Relaxed structures from a DFT study of Sb substituting for Si at the coincidence interface of Si-terminated NiSi2(111) with Si-terminated 3C-SiC(111)

They can include metastable forms and reference structures, such as a clean host or a free molecule. Learned potentials proposed many of the starting structures, and made any amorphous part.

A slab (C52Ni36SbSi123), relaxed in r2SCAN with the first 53 atoms held:
212
Lattice="11.424 0 0 -5.712 9.8935 0 0 0 33.66" pbc="T T F"
Si -5.708 9.89 13.763
Si 3.042 0.821 14.028
Si 6.178 1.5 14.024
Si 9.194 2.215 14.028
Si 0.776 2.957 14.002
Si 3.931 3.791 14.024
Si 7.038 4.592 14.024
Si 4.911 6.846 14.028
Si -3.531 7.741 14.002
Si 2.766 9.078 14.002
Si -1.379 5.365 14.056
Si 1.758 6.009 14.056
Si -0.368 8.403 14.056
C 9.785 0.465 14.499
C 1.231 1.185 14.499
C 6.131 8.232 14.499
C -1.005 3.548 14.603
C 2.133 4.172 14.607
C -3.157 5.958 14.607
C 0.004 6.592 14.64
C 3.144 7.24 14.603
C -2.128 8.987 14.603
C 1.035 9.646 14.607
C 4.431 2.074 14.676
C 7.415 2.792 14.676
C 5.301 5.017 14.676
Si 5.716 3.294 16.214
Si -5.708 9.89 16.165
Si -1.512 3.404 16.433
Si 1.989 3.573 16.428
Si -3.604 6.382 16.428
Si 3.522 6.873 16.433
Si -1.999 9.499 16.433
Si 1.626 9.821 16.428
Si 0.004 6.592 16.542
Ni 3.898 2.085 16.847
Ni 7.672 2.324 16.847
Ni 5.577 5.473 16.847
Ni 0.246 2.234 17.307
Ni -3.891 8.561 17.307
Ni 3.656 8.981 17.307
Ni -1.802 5.4 17.468
Ni 1.938 5.625 17.468
Ni -0.126 8.751 17.468
Si 2.005 0.93 17.752
Si 5.745 1.109 17.826
Si 9.618 1.262 17.752
Si 3.809 4.361 17.826
Si 7.593 4.412 17.826
Si 5.524 7.69 17.752
Si 0.129 4.414 18.026
Si -1.945 7.572 18.026
Si 1.827 7.79 18.026
Sb 4.409 2.035 4.409
Si 0.017 0.003 6.487
Si 3.176 0.848 6.513
Si 6.032 1.554 6.532
Si 9.206 2.278 6.495
Si 0.881 3.047 6.487
Si 3.987 3.678 6.529
Si 7.031 4.561 6.509
Si -1.316 5.332 6.491
Si 1.767 6.068 6.492
Si 4.831 6.829 6.495
Si -3.5 7.62 6.487
Si -0.422 8.368 6.489
Si 2.628 9.135 6.493
C 1.352 1.276 7.047
C -2.175 8.904 7.048
C 9.669 0.502 7.065
C 7.439 2.777 7.081
C -0.889 3.55 7.064
C 2.22 4.288 7.071
C 5.264 5.042 7.076
C -3.072 5.839 7.083
C 0.009 6.587 7.082
C 3.07 7.348 7.07
C 6.158 8.111 7.061
C 0.866 9.658 7.072
C 4.395 2.026 7.374
Si 9.664 0.497 8.968
Si 1.329 1.277 8.967
Si 7.461 2.782 9.003
Si -0.885 3.554 8.969
Si 2.2 4.304 8.995
Si 5.275 5.062 9.001
Si -3.067 5.836 8.99
Si 0.005 6.591 8.989
Si 3.074 7.342 8.975
Si 6.163 8.114 8.965
Si -2.177 8.887 8.972
Si 0.875 9.636 8.996
Si 4.394 2.027 9.164
C -0.448 1.782 9.549
C 7.909 1.001 9.601
C 8.787 4.057 9.598
C 0.435 4.817 9.598
C 3.516 5.574 9.606
C 6.602 6.341 9.594
C -1.747 7.11 9.598
C 1.323 7.853 9.601
C 4.396 8.602 9.554
C -3.931 9.393 9.552
C 4.844 0.23 9.66
C 2.612 2.546 9.655
C 5.728 3.308 9.67
Si -0.465 1.776 11.439
Si 4.409 8.594 11.44
Si -3.932 9.408 11.44
Si 4.841 0.239 11.54
Si 7.913 0.987 11.503
Si 2.602 2.549 11.531
Si 5.727 3.306 11.545
Si 8.787 4.054 11.508
Si 0.421 4.816 11.511
Si 3.523 5.574 11.512
Si 6.615 6.353 11.5
Si -1.744 7.12 11.511
Si 1.334 7.842 11.513
C -5.708 9.891 11.928
C 3.08 0.789 12.118
C 6.155 1.511 12.135
C 9.201 2.266 12.105
C 0.821 3.034 12.108
C 3.952 3.809 12.135
C 7.048 4.572 12.136
C -1.336 5.341 12.136
C 1.758 6.057 12.139
C 4.864 6.827 12.107
C -3.494 7.657 12.093
C 2.674 9.089 12.096
C -0.408 8.369 12.153
Si 3.837 2.168 19.268
Si 7.633 2.228 19.27
Si 5.684 5.487 19.272
Si 0.055 2.201 19.525
Si -3.818 8.745 19.53
Si 3.784 8.829 19.529
Si -1.874 5.469 19.663
Si 1.921 5.529 19.663
Si -0.028 8.783 19.666
Ni 1.985 1.08 20.194
Ni 5.745 1.159 20.195
Ni 9.503 1.174 20.192
Ni 3.851 4.337 20.185
Ni 7.554 4.388 20.186
Ni 5.663 7.635 20.205
Ni 0.036 4.37 20.381
Ni -1.935 7.674 20.397
Ni 1.914 7.729 20.396
Si 0.005 -0.001 20.927
Si 3.842 0.011 21.033
Si 7.631 0.056 21.03
Si 1.955 3.26 21.027
Si 9.496 3.318 21.031
Si 3.81 6.554 21.043
Si 7.565 6.568 21.04
Si 5.717 3.298 21.051
Si 0.005 6.59 21.102
Si 1.95 1.102 22.55
Si 5.729 1.135 22.566
Si 9.504 1.127 22.55
Si 3.844 4.366 22.552
Si 7.585 4.383 22.552
Si 5.706 7.661 22.57
Si 0.016 4.386 22.658
Si -1.906 7.694 22.679
Si 1.916 7.707 22.679
Ni 0.008 0.005 23.247
Ni 3.835 0.014 23.346
Ni 7.623 0.027 23.349
Ni 9.502 3.314 23.347
Ni 1.937 3.289 23.35
Ni 5.718 3.304 23.391
Ni 0.009 6.59 23.4
Ni 3.816 6.557 23.366
Ni 7.603 6.569 23.369
Si 0.003 2.197 24.1
Si -3.796 8.805 24.115
Si 3.81 8.801 24.114
Si 3.837 2.187 24.182
Si 7.603 2.199 24.183
Si -1.909 5.496 24.168
Si 1.911 5.479 24.168
Si 5.711 5.471 24.209
Si 0.015 8.823 24.162
Si -1.904 3.308 25.718
Si 1.917 3.302 25.718
Si 3.82 6.577 25.739
Si 7.61 6.58 25.739
Si -5.706 9.889 25.66
Si 3.857 0.03 25.787
Si 7.585 0.034 25.787
Si 5.718 3.266 25.808
Si 0.007 6.585 25.753
Ni 0.004 2.188 26.373
Ni 3.766 2.227 26.412
Ni 7.671 2.232 26.414
Ni -1.905 5.496 26.447
Ni 1.913 5.49 26.447
Ni 0.009 8.746 26.386
Ni -3.822 8.789 26.365
Ni 3.835 8.786 26.364
Ni 5.715 5.515 26.476
Si 1.925 1.088 27.109
Si 9.508 1.088 27.11
Si 0.002 4.379 27.101
Si -1.898 7.73 27.123
Si 1.911 7.726 27.122
Si 5.719 7.712 27.103
Si 3.828 4.37 27.175
Si 7.604 4.376 27.175

A slab (C52Ni36SbSi123, net moment 1 μB), relaxed in r2SCAN with the first 53 atoms held:
212
Lattice="11.424 0 0 -5.712 9.8935 0 0 0 33.66" pbc="T T F"
Si -5.708 9.89 13.763
Si 3.042 0.821 14.028
Si 6.178 1.5 14.024
Si 9.194 2.215 14.028
Si 0.776 2.957 14.002
Si 3.931 3.791 14.024
Si 7.038 4.592 14.024
Si 4.911 6.846 14.028
Si -3.531 7.741 14.002
Si 2.766 9.078 14.002
Si -1.379 5.365 14.056
Si 1.758 6.009 14.056
Si -0.368 8.403 14.056
C 9.785 0.465 14.499
C 1.231 1.185 14.499
C 6.131 8.232 14.499
C -1.005 3.548 14.603
C 2.133 4.172 14.607
C -3.157 5.958 14.607
C 0.004 6.592 14.64
C 3.144 7.24 14.603
C -2.128 8.987 14.603
C 1.035 9.646 14.607
C 4.431 2.074 14.676
C 7.415 2.792 14.676
C 5.301 5.017 14.676
Si 5.716 3.294 16.214
Si -5.708 9.89 16.165
Si -1.512 3.404 16.433
Si 1.989 3.573 16.428
Si -3.604 6.382 16.428
Si 3.522 6.873 16.433
Si -1.999 9.499 16.433
Si 1.626 9.821 16.428
Si 0.004 6.592 16.542
Ni 3.898 2.085 16.847
Ni 7.672 2.324 16.847
Ni 5.577 5.473 16.847
Ni 0.246 2.234 17.307
Ni -3.891 8.561 17.307
Ni 3.656 8.981 17.307
Ni -1.802 5.4 17.468
Ni 1.938 5.625 17.468
Ni -0.126 8.751 17.468
Si 2.005 0.93 17.752
Si 5.745 1.109 17.826
Si 9.618 1.262 17.752
Si 3.809 4.361 17.826
Si 7.593 4.412 17.826
Si 5.524 7.69 17.752
Si 0.129 4.414 18.026
Si -1.945 7.572 18.026
Si 1.827 7.79 18.026
Si 0.005 0.001 6.5
Si 3.084 0.756 6.508
Si 6.155 1.518 6.527
Si 9.226 2.284 6.51
Si 0.883 3.054 6.504
Si 3.957 3.802 6.524
Si 7.038 4.558 6.528
Si -1.316 5.332 6.507
Si 1.752 6.083 6.508
Si 4.836 6.839 6.506
Si -3.506 7.598 6.504
Si -0.429 8.365 6.508
Si 2.635 9.125 6.504
C 9.665 0.5 7.077
C 1.322 1.275 7.076
C 4.395 2.024 7.107
C 7.472 2.783 7.112
C -0.879 3.555 7.082
C 2.199 4.315 7.103
C 5.28 5.068 7.107
C -3.071 5.829 7.105
C 0.001 6.592 7.102
C 3.073 7.345 7.082
C 6.158 8.114 7.073
C -2.188 8.869 7.081
C 0.881 9.631 7.103
Si 9.664 0.496 8.978
Si 1.319 1.276 8.977
Si 4.394 2.026 9.012
Si 7.473 2.783 9.014
Si -0.883 3.556 8.985
Si 2.194 4.315 9.007
Si 5.28 5.071 9.011
Si -3.066 5.834 9.008
Si 0.003 6.591 9.006
Si 3.075 7.341 8.985
Si 6.163 8.114 8.976
Si -2.184 8.875 8.985
Si 0.882 9.627 9.007
C 4.839 0.248 9.614
C 7.911 0.999 9.61
C -0.452 1.783 9.562
C 2.631 2.542 9.609
C 5.715 3.293 9.624
C 8.791 4.058 9.616
C 0.432 4.819 9.616
C 3.518 5.576 9.615
C 6.605 6.344 9.609
C -1.747 7.106 9.617
C 1.324 7.849 9.616
C 4.396 8.602 9.562
C -3.934 9.392 9.561
Si -0.465 1.776 11.446
Si 4.409 8.594 11.446
Si -3.933 9.407 11.445
Si 4.837 0.254 11.516
Si 7.915 0.986 11.508
Si 2.618 2.545 11.508
Si 5.715 3.294 11.522
Si 8.787 4.053 11.517
Si 0.421 4.815 11.52
Si 3.523 5.575 11.517
Si 6.615 6.352 11.507
Si -1.744 7.12 11.52
Si 1.335 7.841 11.52
C -5.708 9.89 11.932
C 3.082 0.79 12.111
C 6.154 1.512 12.128
C 9.202 2.265 12.112
C 0.831 3.031 12.1
C 3.953 3.806 12.129
C 7.04 4.565 12.128
C -1.336 5.341 12.145
C 1.758 6.057 12.145
C 4.864 6.827 12.111
C -3.494 7.657 12.099
C -0.41 8.378 12.145
C 2.674 9.089 12.1
Si 3.835 2.167 19.264
Si 7.634 2.228 19.264
Si 5.683 5.487 19.267
Si 0.054 2.202 19.526
Si -3.818 8.745 19.526
Si 3.783 8.829 19.526
Si -1.874 5.47 19.664
Si 1.919 5.529 19.665
Si -0.029 8.783 19.664
Ni 1.987 1.079 20.197
Ni 5.744 1.16 20.192
Ni 9.499 1.173 20.197
Ni 3.852 4.335 20.188
Ni 7.551 4.386 20.187
Ni 5.662 7.633 20.197
Ni 0.035 4.371 20.392
Ni -1.935 7.679 20.398
Ni 1.912 7.734 20.398
Si -5.709 9.892 20.916
Si 3.845 0.014 21.037
Si 7.627 0.058 21.033
Si 1.954 3.26 21.03
Si 9.492 3.318 21.031
Si 3.808 6.556 21.032
Si 7.563 6.569 21.027
Si 5.715 3.296 21.054
Si 0.003 6.594 21.105
Si 1.951 1.103 22.549
Si 9.502 1.127 22.548
Si 7.582 4.384 22.55
Si 5.705 7.662 22.547
Si 5.729 1.139 22.555
Si 3.846 4.365 22.551
Si 0.016 4.388 22.668
Si -1.906 7.698 22.677
Si 1.915 7.711 22.676
Ni 0.007 0.003 23.238
Ni 3.845 0.022 23.366
Ni 7.615 0.035 23.37
Ni 1.941 3.289 23.36
Ni 5.719 3.296 23.417
Ni 9.497 3.314 23.354
Ni 0.008 6.596 23.41
Ni 3.817 6.56 23.354
Ni 7.6 6.573 23.355
Si 0.003 2.193 24.088
Si -3.805 8.801 24.091
Si 3.82 8.796 24.093
Si 3.822 2.198 24.192
Si 7.618 2.209 24.191
Si -1.914 5.502 24.157
Si 1.916 5.483 24.159
Si 5.712 5.489 24.181
Si 0.016 8.809 24.172
Si 0.007 0.002 25.646
Si 1.929 3.3 25.725
Si 9.512 3.306 25.723
Si 3.82 6.58 25.723
Si 7.612 6.582 25.722
Si 3.831 0.018 25.752
Si 7.611 0.022 25.753
Si 5.719 3.299 25.783
Si 0.008 6.599 25.76
Ni 0.006 2.196 26.357
Ni -1.903 5.5 26.433
Ni 1.914 5.493 26.435
Ni -3.813 8.797 26.364
Ni 0.01 8.773 26.439
Ni 3.828 8.794 26.366
Ni 3.791 2.216 26.468
Ni 7.651 2.22 26.466
Ni 5.717 5.507 26.471
Si 1.891 1.094 27.11
Si 9.547 1.093 27.109
Si 0.004 4.383 27.11
Si -1.914 7.704 27.122
Si 1.931 7.698 27.123
Si 5.72 7.714 27.102
Si 3.812 4.404 27.176
Si 7.624 4.408 27.173
Sb 5.722 1.098 27.767

A slab (C52Ni36SbSi123, net moment 2 μB), relaxed in r2SCAN with the first 53 atoms held:
212
Lattice="11.424 0 0 -5.712 9.8935 0 0 0 33.66" pbc="T T F"
Si -5.708 9.89 13.763
Si 3.042 0.821 14.028
Si 6.178 1.5 14.024
Si 9.194 2.215 14.028
Si 0.776 2.957 14.002
Si 3.931 3.791 14.024
Si 7.038 4.592 14.024
Si 4.911 6.846 14.028
Si -3.531 7.741 14.002
Si 2.766 9.078 14.002
Si -1.379 5.365 14.056
Si 1.758 6.009 14.056
Si -0.368 8.403 14.056
C 9.785 0.465 14.499
C 1.231 1.185 14.499
C 6.131 8.232 14.499
C -1.005 3.548 14.603
C 2.133 4.172 14.607
C -3.157 5.958 14.607
C 0.004 6.592 14.64
C 3.144 7.24 14.603
C -2.128 8.987 14.603
C 1.035 9.646 14.607
C 4.431 2.074 14.676
C 7.415 2.792 14.676
C 5.301 5.017 14.676
Si 5.716 3.294 16.214
Si -5.708 9.89 16.165
Si -1.512 3.404 16.433
Si 1.989 3.573 16.428
Si -3.604 6.382 16.428
Si 3.522 6.873 16.433
Si -1.999 9.499 16.433
Si 1.626 9.821 16.428
Si 0.004 6.592 16.542
Ni 3.898 2.085 16.847
Ni 7.672 2.324 16.847
Ni 5.577 5.473 16.847
Ni 0.246 2.234 17.307
Ni -3.891 8.561 17.307
Ni 3.656 8.981 17.307
Ni -1.802 5.4 17.468
Ni 1.938 5.625 17.468
Ni -0.126 8.751 17.468
Si 2.005 0.93 17.752
Si 5.745 1.109 17.826
Si 9.618 1.262 17.752
Si 3.809 4.361 17.826
Si 7.593 4.412 17.826
Si 5.524 7.69 17.752
Si 0.129 4.414 18.026
Si -1.945 7.572 18.026
Si 1.827 7.79 18.026
Sb 9.656 0.507 4.39
Si 11.302 0.032 6.503
Si 3.067 0.751 6.493
Si 6.153 1.514 6.507
Si 9.254 2.156 6.513
Si 0.875 3.051 6.485
Si 3.956 3.801 6.508
Si 7.047 4.546 6.513
Si -1.325 5.317 6.493
Si 1.756 6.101 6.491
Si 4.84 6.839 6.49
Si -3.515 7.611 6.491
Si -0.415 8.366 6.493
Si 2.727 9.211 6.507
C 1.29 1.263 7.042
C 3.084 7.376 7.049
C 6.139 8.137 7.046
C 4.386 2.02 7.09
C 7.493 2.76 7.078
C -0.895 3.525 7.052
C 2.196 4.322 7.081
C 5.284 5.062 7.09
C -3.076 5.832 7.091
C -0.002 6.586 7.086
C -2.183 8.871 7.067
C 0.912 9.635 7.069
C 9.664 0.499 7.347
Si 1.307 1.272 8.964
Si 4.392 2.024 8.996
Si 7.479 2.773 9.001
Si -0.887 3.545 8.975
Si 2.192 4.315 8.989
Si 5.28 5.069 8.996
Si -3.068 5.833 8.996
Si 0.002 6.59 8.993
Si 3.079 7.351 8.972
Si 6.155 8.12 8.967
Si -2.184 8.875 8.973
Si 0.892 9.629 8.994
Si 9.664 0.495 9.132
C 4.842 0.246 9.599
C -0.438 1.797 9.607
C 2.627 2.539 9.591
C 5.718 3.29 9.608
C 8.79 4.055 9.606
C 0.429 4.816 9.6
C 3.516 5.577 9.597
C 6.603 6.346 9.595
C -1.747 7.106 9.607
C 1.325 7.849 9.604
C 4.4 8.581 9.607
C -3.937 9.392 9.551
C 7.891 1.003 9.656
Si -3.934 9.406 11.44
Si 4.837 0.253 11.508
Si 7.899 0.99 11.531
Si -0.453 1.787 11.47
Si 2.618 2.543 11.498
Si 5.715 3.293 11.513
Si 8.787 4.052 11.512
Si 0.42 4.815 11.512
Si 3.521 5.573 11.507
Si 6.615 6.351 11.5
Si -1.744 7.119 11.514
Si 1.335 7.841 11.514
Si 4.413 8.577 11.47
C -5.707 9.889 11.937
C 3.081 0.789 12.104
C 6.144 1.514 12.136
C 9.201 2.267 12.118
C 0.838 3.038 12.108
C 3.952 3.805 12.12
C 7.04 4.564 12.123
C -1.337 5.34 12.141
C 1.757 6.057 12.139
C 4.866 6.816 12.12
C -3.495 7.656 12.095
C -0.41 8.378 12.141
C 2.672 9.086 12.106
Si 3.837 2.169 19.268
Si 7.633 2.228 19.27
Si 5.684 5.487 19.272
Si 0.054 2.202 19.525
Si -3.818 8.745 19.53
Si 3.783 8.829 19.529
Si -1.874 5.47 19.663
Si 1.921 5.529 19.663
Si -0.028 8.784 19.666
Ni 1.984 1.081 20.194
Ni 5.745 1.159 20.195
Ni 9.502 1.174 20.193
Ni 3.851 4.338 20.185
Ni 7.554 4.389 20.186
Ni 5.663 7.635 20.205
Ni 0.036 4.37 20.381
Ni -1.935 7.674 20.397
Ni 1.913 7.73 20.396
Si 0.004 0 20.927
Si 3.842 0.012 21.033
Si 7.631 0.057 21.03
Si 1.954 3.261 21.027
Si 9.495 3.319 21.031
Si 3.809 6.555 21.043
Si 7.565 6.569 21.04
Si 5.716 3.299 21.051
Si 0.004 6.59 21.102
Si 1.95 1.103 22.55
Si 5.729 1.136 22.566
Si 9.504 1.128 22.55
Si 3.844 4.367 22.552
Si 7.585 4.384 22.552
Si 5.706 7.662 22.57
Si 0.016 4.387 22.658
Si -1.906 7.695 22.679
Si 1.916 7.708 22.679
Ni 0.007 0.006 23.247
Ni 3.835 0.015 23.346
Ni 7.623 0.028 23.349
Ni 9.502 3.315 23.347
Ni 1.937 3.29 23.35
Ni 5.718 3.305 23.391
Ni 0.008 6.591 23.4
Ni 3.815 6.558 23.366
Ni 7.602 6.57 23.369
Si 0.003 2.198 24.1
Si -3.797 8.806 24.115
Si 3.81 8.802 24.114
Si 3.836 2.188 24.182
Si 7.603 2.2 24.183
Si -1.909 5.497 24.168
Si 1.91 5.48 24.168
Si 5.711 5.473 24.209
Si 0.014 8.824 24.162
Si -1.904 3.309 25.718
Si 1.917 3.303 25.719
Si 3.819 6.579 25.739
Si 7.61 6.581 25.739
Si -5.707 9.89 25.66
Si 3.857 0.032 25.787
Si 7.584 0.035 25.787
Si 5.717 3.267 25.808
Si 0.007 6.586 25.753
Ni 0.003 2.189 26.373
Ni 3.766 2.228 26.412
Ni 7.671 2.233 26.414
Ni -1.905 5.497 26.447
Ni 1.913 5.491 26.447
Ni 0.009 8.747 26.386
Ni -3.822 8.79 26.365
Ni 3.834 8.787 26.365
Ni 5.715 5.516 26.476
Si 1.925 1.089 27.109
Si 9.508 1.089 27.11
Si 0.002 4.38 27.101
Si -1.899 7.731 27.123
Si 1.911 7.727 27.122
Si 5.718 7.714 27.103
Si 3.828 4.372 27.175
Si 7.604 4.377 27.175

A slab (C52Ni36SbSi123, net moment 9.8 μB), relaxed in r2SCAN with the first 53 atoms held:
212
Lattice="11.424 0 0 -5.712 9.8935 0 0 0 33.66" pbc="T T F"
Si -5.708 9.89 13.763
Si 3.042 0.821 14.028
Si 6.178 1.5 14.024
Si 9.194 2.215 14.028
Si 0.776 2.957 14.002
Si 3.931 3.791 14.024
Si 7.038 4.592 14.024
Si 4.911 6.846 14.028
Si -3.531 7.741 14.002
Si 2.766 9.078 14.002
Si -1.379 5.365 14.056
Si 1.758 6.009 14.056
Si -0.368 8.403 14.056
C 9.785 0.465 14.499
C 1.231 1.185 14.499
C 6.131 8.232 14.499
C -1.005 3.548 14.603
C 2.133 4.172 14.607
C -3.157 5.958 14.607
C 0.004 6.592 14.64
C 3.144 7.24 14.603
C -2.128 8.987 14.603
C 1.035 9.646 14.607
C 4.431 2.074 14.676
C 7.415 2.792 14.676
C 5.301 5.017 14.676
Si 5.716 3.294 16.214
Si -5.708 9.89 16.165
Si -1.512 3.404 16.433
Si 1.989 3.573 16.428
Si -3.604 6.382 16.428
Si 3.522 6.873 16.433
Si -1.999 9.499 16.433
Si 1.626 9.821 16.428
Si 0.004 6.592 16.542
Ni 3.898 2.085 16.847
Ni 7.672 2.324 16.847
Ni 5.577 5.473 16.847
Ni 0.246 2.234 17.307
Ni -3.891 8.561 17.307
Ni 3.656 8.981 17.307
Ni -1.802 5.4 17.468
Ni 1.938 5.625 17.468
Ni -0.126 8.751 17.468
Si 2.005 0.93 17.752
Si 5.745 1.109 17.826
Si 9.618 1.262 17.752
Si 3.809 4.361 17.826
Si 7.593 4.412 17.826
Si 5.524 7.69 17.752
Si 0.129 4.414 18.026
Si -1.945 7.572 18.026
Si 1.827 7.79 18.026
Sb 4.408 2.035 4.406
Si 3.177 0.849 6.513
Si 6.032 1.556 6.528
Si 9.209 2.28 6.49
Si 0.877 3.044 6.482
Si 3.988 3.677 6.527
Si 7.033 4.569 6.503
Si -1.317 5.331 6.489
Si 1.767 6.068 6.487
Si 4.831 6.829 6.491
Si -3.5 7.621 6.485
Si -0.424 8.364 6.484
Si 2.627 9.135 6.487
Si -5.696 9.891 6.483
C 1.352 1.273 7.044
C -2.175 8.905 7.048
C 9.67 0.504 7.065
C 7.441 2.781 7.075
C -0.888 3.553 7.067
C 2.219 4.286 7.066
C 5.264 5.042 7.074
C -3.068 5.843 7.087
C 0.011 6.586 7.082
C 3.071 7.349 7.07
C 6.158 8.108 7.064
C 0.865 9.659 7.067
C 4.396 2.026 7.373
Si 9.665 0.498 8.968
Si 1.33 1.276 8.966
Si 7.461 2.783 8.999
Si -0.884 3.556 8.972
Si 2.2 4.304 8.993
Si 5.274 5.061 9
Si -3.066 5.837 8.993
Si 0.005 6.592 8.99
Si 3.074 7.343 8.975
Si 6.164 8.112 8.968
Si -2.178 8.888 8.972
Si 0.875 9.637 8.993
Si 4.394 2.026 9.162
C -0.447 1.782 9.548
C 7.909 1.002 9.598
C 8.787 4.057 9.598
C 0.436 4.818 9.598
C 3.515 5.574 9.603
C 6.602 6.339 9.594
C -1.746 7.111 9.598
C 1.323 7.854 9.6
C 4.396 8.603 9.553
C -3.932 9.392 9.551
C 4.845 0.23 9.659
C 2.612 2.546 9.653
C 5.729 3.308 9.668
Si -0.465 1.776 11.439
Si 4.409 8.595 11.44
Si -3.932 9.408 11.441
Si 4.841 0.239 11.539
Si 7.913 0.987 11.502
Si 2.602 2.549 11.53
Si 5.727 3.306 11.544
Si 8.787 4.053 11.508
Si 0.421 4.816 11.511
Si 3.522 5.574 11.511
Si 6.614 6.352 11.5
Si -1.744 7.12 11.511
Si 1.334 7.842 11.512
C -5.708 9.891 11.928
C 3.081 0.789 12.117
C 6.155 1.511 12.133
C 9.201 2.266 12.104
C 0.821 3.034 12.107
C 3.952 3.809 12.134
C 7.048 4.572 12.135
C -1.337 5.341 12.135
C 1.758 6.058 12.138
C 4.863 6.827 12.106
C -3.494 7.657 12.093
C 2.674 9.089 12.095
C -0.408 8.369 12.152
Si 3.837 2.171 19.268
Si 7.633 2.23 19.27
Si 5.684 5.489 19.272
Si 0.055 2.204 19.526
Si -3.818 8.748 19.529
Si 3.784 8.832 19.529
Si -1.874 5.472 19.663
Si 1.921 5.532 19.663
Si -0.028 8.787 19.666
Ni 1.985 1.083 20.194
Ni 5.745 1.162 20.194
Ni 9.503 1.177 20.193
Ni 3.851 4.341 20.185
Ni 7.554 4.391 20.186
Ni 5.663 7.638 20.205
Ni 0.036 4.373 20.381
Ni -1.935 7.677 20.397
Ni 1.913 7.732 20.396
Si 0.005 0.002 20.926
Si 3.842 0.015 21.033
Si 7.631 0.06 21.029
Si 1.955 3.264 21.027
Si 9.496 3.321 21.031
Si 3.809 6.558 21.043
Si 7.565 6.572 21.039
Si 5.716 3.302 21.051
Si 0.004 6.593 21.101
Si 1.95 1.107 22.55
Si 5.729 1.14 22.566
Si 9.504 1.132 22.55
Si 3.844 4.371 22.551
Si 7.585 4.388 22.552
Si 5.706 7.667 22.57
Si 0.016 4.392 22.658
Si -1.906 7.699 22.678
Si 1.916 7.713 22.678
Ni 0.007 0.01 23.247
Ni 3.835 0.02 23.345
Ni 7.623 0.033 23.348
Ni 9.502 3.32 23.347
Ni 1.937 3.295 23.35
Ni 5.718 3.31 23.39
Ni 0.008 6.596 23.4
Ni 3.815 6.563 23.365
Ni 7.603 6.575 23.368
Si 0.003 2.203 24.099
Si -3.797 8.81 24.114
Si 3.81 8.806 24.113
Si 3.836 2.193 24.181
Si 7.603 2.205 24.182
Si -1.909 5.502 24.168
Si 1.91 5.484 24.167
Si 5.711 5.477 24.208
Si 0.014 8.828 24.161
Si 0.005 0.002 25.659
Si -1.904 3.315 25.718
Si 1.917 3.309 25.718
Si 3.819 6.584 25.738
Si 7.61 6.587 25.738
Si 3.857 0.037 25.786
Si 7.584 0.04 25.786
Si 5.717 3.273 25.806
Si 0.007 6.592 25.752
Ni 0.003 2.195 26.372
Ni 3.766 2.234 26.411
Ni 7.671 2.239 26.413
Ni -1.905 5.503 26.446
Ni 1.913 5.496 26.446
Ni -3.822 8.795 26.364
Ni 0.008 8.752 26.385
Ni 3.834 8.792 26.363
Ni 5.715 5.522 26.474
Si 1.925 1.095 27.108
Si 9.508 1.095 27.109
Si 0.002 4.385 27.1
Si -1.899 7.737 27.122
Si 1.911 7.733 27.12
Si 5.718 7.719 27.101
Si 3.828 4.378 27.174
Si 7.603 4.383 27.174
